Simulation summary

Task: estimate the GGA-PBEsol result for rhombohedral O6ScY3 (space group R-3, #148) (+1% [11-20] uniaxial strain).
Answer: strain energy per atom 0.804 meV per atom and uniaxial stress σ (positive in tension) 1.862 GPa